compound & space group & system & theory & remark & result \\
\hline
Cu10InPb & Pmmm & - & DFT (r2SCAN) & - & cell volume per atom 13.4 A^3/atom \\
ZrSn & Cmcm & - & MACE-MPA-0 (machine-learned potential) & - & heat of formation -0.46 eV/atom \\
monoclinic NaCdInS$_3$ & Cm, No. 8 & - & hybrid DFT (HSE06) & - & cell volume per atom 26.5 A^3/atom \\
triclinic Cd$_3$Hg$_3$S$_4$Se$_2$ & P1, No. 1 & 1 + 1 superlattice & PBEsol+D3 & - & power reflection coefficient at 589 nm 26.45 %; refractive index n (λ = 589 nm) 2.954; Im(ñ) at 589 nm 0.655; refractive index n (λ = 193 nm) 2.066; Im(ñ) at 193 nm 1.457 \\
TiCoB3 & Cmcm & - & rVV10 & - & D(E) averaged from about 0.4 eV below to about 0.4 eV above E$_F$ 0.299 states/eV per atom \\
tetragonal CaMg$_2$Sb$_2$ & I4/mmm, No. 139 & - & PET-OMat-S (machine-learned potential) & - & second-order elastic constant C$_{11}$ 70.01 GPa; second-order elastic constant C$_{12}$ 14.13 GPa; second-order elastic constant C$_{13}$ 16.79 GPa; second-order elastic constant C$_{33}$ 79.90 GPa; second-order elastic constant C$_{44}$ -15.04 GPa; ω$_{max}$(Γ) of the simulation cell 261.9 1/cm \\
trigonal NaLaNiCuAs$_2$ & P3m1, No. 156 & 1 + 1 superlattice & DFT (PBEsol) & - & D(E) averaged from about 0.4 eV below to about 0.4 eV above E$_F$ 0.548 states/eV per atom; G$_{VRH}$ 33.00 GPa; polycrystalline Young's modulus (Hill) 82.59 GPa; ω$_{max}$(Γ) of the simulation cell 247.2 1/cm; isotropic Poisson ratio (VRH) 0.251; polycrystalline longitudinal sound velocity 4.050 km/s \\
CsAg2IBrCl & Amm2 & 1 + 1 superlattice & DFT (r2SCAN) & - & CBM effective mass 0.38 m_e \\
trigonal Cs$_2$MnCdBr$_6$ & P-3m1, No. 164 & 1 + 1 superlattice & r²SCAN+rVV10 & - & magnetic moment per atom 0.50 μB/atom \\
monoclinic TiZrSSe$_3$ & Pm, No. 6 & - & LAK & doubtful: it includes the strain energy of another functional's geometry & heat of formation -1.40 eV/atom \\
rhombohedral CaTlSeBr & R3m, No. 160 & - & rev-vdW-DF2 & - & reciprocal of the direction-averaged inverse hole effective mass 0.525 m_e \\
LaCoSi3 & I4mm & - & DFT (r2SCAN) & - & heat of formation -0.63 eV/atom \\
tetragonal CuHg$_2$GaSe$_4$ & I-42m, No. 121 & - & SevenNet-0 (machine-learned potential) & - & second-order elastic constant C$_{44}$ 19.93 GPa; isotropic Poisson ratio (VRH) 0.365; polycrystalline longitudinal sound velocity 3.207 km/s; transverse wave speed c$_T$ in a polycrystalline solid 1.478 km/s; Debye temperature from elastic constants 166.3 K \\
InGaSe2 & - & sheet, two layers, turned 180°, Se over Se & MACE-MPA-0+D3(BJ) (machine-learned potential) & - & binding energy per unit area between the two layers 0.160 J/m² \\
CaFe2Ni3 & P6/mmm & - & OFR2 & - & D(E) averaged from about 0.4 eV below to about 0.4 eV above E$_F$ 0.622 states/eV per atom; spin polarization P close to the Fermi level -53.79 %; maximum site-projected spin moment 2.816 Bohr magnetons \\
orthorhombic CsKTlGaPb$_2$ & Pmm2, No. 25 & 1 + 1 superlattice & PET-OMat-S (machine-learned potential) & - & bulk modulus K 15 GPa \\
orthorhombic V$_2$Ni$_3$Pd$_3$ & Pmmm, No. 47 & 1 + 1 superlattice & DFT (r2SCAN) & - & heat of formation -0.20 eV/atom \\
Sc2SeSF2 & P4mm & 1 + 1 superlattice & PET-MAD-S 1.6 (machine-learned potential) & - & bulk modulus K 108 GPa \\
trigonal KAuAl$_2$O$_4$ & P-3m1, No. 164 & 2 + 2 superlattice & MACE-MPA-0 (machine-learned potential) & - & cell volume per atom 11.5 A^3/atom \\
orthorhombic Sr$_2$LiAgIn$_4$Sn$_2$ & Amm2, No. 38 & 1 + 1 superlattice & r²SCAN+SOC & - & heat of formation -0.46 eV/atom \\
monoclinic Si$_4$N$_4$SO & Cm, No. 8 & - & MGGAC & doubtful & reciprocal of the direction-averaged inverse hole effective mass 2.097 m_e \\
orthorhombic HfZrCoNi & Amm2, No. 38 & - & SevenNet-0 (machine-learned potential) & - & bulk modulus K 136 GPa \\
RuWO4 & P-421m & 2 + 2 superlattice & DFT (r2SCAN) & - & G$_{VRH}$ 105.6 GPa; polycrystalline Young's modulus (Hill) 281.4 GPa; isotropic Poisson ratio (VRH) 0.333; polycrystalline longitudinal sound velocity 6.894 km/s; transverse wave speed c$_T$ in a polycrystalline solid 3.453 km/s; Debye temperature from elastic constants 520.0 K \\
tetragonal MoFePt$_2$ & P4/mmm, No. 123 & - & PET-OMat-S (machine-learned potential) & - & cell volume per atom 14.7 A^3/atom \\
tetragonal LiPdAu & P-4m2, No. 115 & 2 + 2 superlattice & PET-MAD-S 1.6 (machine-learned potential) & - & heat of formation -0.31 eV/atom \\
orthorhombic Ti$_2$Cu$_5$Ni$_5$ & Pmmm, No. 47 & 1 + 1 superlattice & hybrid DFT (HSE06) & - & D(E) averaged from about 0.4 eV below to about 0.4 eV above E$_F$ 0.323 states/eV per atom \\
Ni$_2$AsSe$_2$ & - & 2D sheet & HSE06+D3(BJ) & doubtful: it includes the strain energy of another functional's geometry & heat of formation -0.26 eV/atom \\
cubic Zr$_3$AlB & Pm-3m, No. 221 & - & PET-OMat-S (machine-learned potential) & - & bulk modulus K 115 GPa \\
orthorhombic NbIrCo$_2$ & Ama2, No. 40 & - & SevenNet-0 (machine-learned potential) & - & heat of formation -0.29 eV/atom \\
orthorhombic MgCdZnHgSe$_4$ & Pmm2, No. 25 & 1 + 1 superlattice & hybrid DFT (HSE06) & - & calculated VBM–CBM gap 1.46 eV \\
orthorhombic Ni$_2$SnSb & Amm2, No. 38 & - & DFT (r2SCAN) & - & cell volume per atom 16.4 A^3/atom \\
tetragonal LaYCo$_2$Bi$_4$ & P4mm, No. 99 & 1 + 1 superlattice & DFT (r2SCAN) & - & D(E) averaged from about 0.4 eV below to about 0.4 eV above E$_F$ 0.534 states/eV per atom; spin polarization P close to the Fermi level -25.53 %; maximum site-projected spin moment 1.351 Bohr magnetons \\